NiNb2S6 in C2/m, #12, freestanding sheet, number of layers: 2 by HSE06 hybrid DFT → DOS within ~0.2 eV of E_F 0.091 states/eV per atom
La4RhPd in P4/mcc, #124, (101)-oriented surface, thickness t = 7.1 Å by HSEsol → DOS within ~0.2 eV of E_F 0.941 states/eV per atom
Ca3Ag2Zn in P4/mmm, #123 by r2SCAN+SOC → DOS within ~0.2 eV of E_F 0.718 states/eV per atom
LaTiGe in P4/nmm, #129, (100)-oriented surface, thickness t = 4.1 Å by HSE12s → DOS within ~0.2 eV of E_F 0.580 states/eV per atom, spin polarization near the Fermi level -28.04 %, largest local spin magnetic moment μ_spin 1.211 μ_B
VPd2Cu, (110) film, about 8 Å thick by HSE06 hybrid DFT → DOS within ~0.2 eV of E_F 0.470 states/eV per atom
CoNi2Se4 in C2/m, #12, (001)-oriented surface, thickness t = 10.6 Å by DFT (PBEsol) → DOS within ~0.2 eV of E_F 0.837 states/eV per atom
YAlSi in P-62m, (10-10) surface, 18.1 Å film by r2SCAN+SOC → DOS within ~0.2 eV of E_F 0.459 states/eV per atom
Ta2AlC in R3m by r2SCAN meta-GGA → DOS within ~0.2 eV of E_F 0.305 states/eV per atom, average Fermi velocity 6.085 10⁵ m/s
BaAu2Al3 in C2/m, #12, (110)-oriented surface, thickness t = 8.4 Å by DFT (PBEsol) → DOS within ~0.2 eV of E_F 0.517 states/eV per atom
MoCo3Ni4 in I4/mmm, (100) surface, 5.2 Å film by r2SCAN meta-GGA → DOS within ~0.2 eV of E_F 0.929 states/eV per atom, spin polarization near the Fermi level -28.62 %, largest local spin magnetic moment μ_spin 2.158 μ_B
Y4Ga2N, (001)-cut slab, ≈15-Å-thick layer with the outermost Y substituted by In, indices in the ordered crystal's lattice basis by HSE06 hybrid DFT (remark: doubtful) → DOS within ~0.2 eV of E_F 0.261 states/eV per atom
Ti2V3Si4 in P21/c, #14, (010)-oriented surface, thickness t = 12.8 Å by HSE06 hybrid DFT → DOS within ~0.2 eV of E_F 0.341 states/eV per atom
IrPdSi2 in P21/m, #11, (010)-oriented surface, thickness t = 7.0 Å by mBEEF → DOS within ~0.2 eV of E_F 0.413 states/eV per atom
CeAgSi2 in Cmcm, #63, (001)-oriented surface, thickness t = 4.1 Å by BEEF-vdW → DOS within ~0.2 eV of E_F 2.374 states/eV per atom, largest local spin magnetic moment μ_spin 0.020 μ_B
V3S2 in I4/mmm, #139, freestanding sheet, number of layers: 2 by rVV10 → DOS within ~0.2 eV of E_F 0.653 states/eV per atom
CaPtGe in Imm2, #44, (100)-oriented surface, thickness t = 10.8 Å by SCAN+rVV10 → DOS within ~0.2 eV of E_F 0.394 states/eV per atom
CaMg5Ag2 in Immm, #71, (100)-oriented surface, thickness t = 9.0 Å by r2SCAN meta-GGA → DOS within ~0.2 eV of E_F 0.605 states/eV per atom
SrIrIn2 in Cmcm, #63, (001)-oriented surface, thickness t = 12.1 Å by r2SCAN meta-GGA → DOS within ~0.2 eV of E_F 0.556 states/eV per atom
Au6Cu5In, (001)-cut slab, ~13 Å slab cut parallel to the {110} planes of the cubic parent structure by DFT (PBEsol) → DOS within ~0.2 eV of E_F 0.294 states/eV per atom
Au6AgSn8 in R-3, (10-11) surface, 13.1 Å film by r2SCAN+SOC (remark: doubtful) → DOS within ~0.2 eV of E_F 0.365 states/eV per atom
LaPdSn2 in Cmcm, #63, (100)-oriented surface, thickness t = 9.0 Å by HISS → DOS within ~0.2 eV of E_F 0.383 states/eV per atom
Ca3PtGa3Sn2 in P-62m, #189, (10-10)-oriented surface, thickness t = 6.2 Å by r2SCAN+SOC → DOS within ~0.2 eV of E_F 0.710 states/eV per atom
ZrTiSn in P-62m, (10-10) surface, 19.3 Å film by r2SCAN+SOC → DOS within ~0.2 eV of E_F 0.853 states/eV per atom
BaSrPtZn in R3m, #160, (11-20)-oriented surface, thickness t = 4.4 Å by rMS-RPBEl → DOS within ~0.2 eV of E_F 0.359 states/eV per atom
Sc2PtSn, (110) film, about 9 Å thick (on the ordered crystal's own axes), with Zr for the outermost Sc by MS-B86bl → DOS within ~0.2 eV of E_F 0.883 states/eV per atom
BaCa4Zn in P4/mmm by r2SCAN+SOC → DOS within ~0.2 eV of E_F 1.228 states/eV per atom
YbPt2B in P6222, (11-20) surface, 6.2 Å film by DFT (PBEsol) (remark: doubtful) → DOS within ~0.2 eV of E_F 3.393 states/eV per atom
Rh3Al4 in R-3m, #166, (10-11)-oriented surface, thickness t = 10.7 Å by DFT-LDA → DOS within ~0.2 eV of E_F 0.488 states/eV per atom
BaAl2Sn2 in P4/nmm by rev-vdW-DF2 (remark: doubtful) → DOS within ~0.2 eV of E_F 0.390 states/eV per atom
ScPdGa in P-6m2, #187, (11-20)-oriented surface, thickness t = 13.1 Å by r2SCAN+SOC → DOS within ~0.2 eV of E_F 0.606 states/eV per atom
Ag2PdSn in P-6m2, #187, (11-20)-oriented surface, thickness t = 6.0 Å by HLE17 (remark: doubtful) → DOS within ~0.2 eV of E_F 0.411 states/eV per atom
Mg3Y2Au4 in P-3m1, #164, (10-10)-oriented surface, thickness t = 8.2 Å by r2SCAN meta-GGA (remark: doubtful) → DOS within ~0.2 eV of E_F 0.560 states/eV per atom